| Compound | Symmetry | System | Functional | Interstitial hydrogen binding energy [eV] | Partial atomic volume of a single added H atom [Å³] | Change in total magnetization of the cell upon insertion of one H atom [Bohr magnetons] |
|---|---|---|---|---|---|---|
| Pd13Si2 | P-1 | hydrogen in an interstitial position (H_i) | DFT-r2SCAN | 0.24 | 3.1 | 0.00 |